Calculated properties

## Ba4La2Cu2O9 in P-4n2
DFT (r2SCAN) results
hole mass (along c): 0.39 m_e

## BaLa2Cr2TiO9 in Cmmm, No. 65
r2SCAN+U shifted to the HSE06 gap results
refractive index at 589 nm (along a): 2.33
refractive index at 589 nm (along b): 2.35
refractive index at 589 nm (along c): 2.31

## C8H15Cl3HgN2 in Cc, No. 9
r2SCAN+rVV10 results
elastic constant (C46): -1.5 GPa

## TaNbMnB4 in Imm2, No. 44
DFT (r2SCAN) results
states at Fermi level with spin-orbit coupling: 0.25 per eV per atom
cohesive energy with spin-orbit coupling: 6.68 eV/atom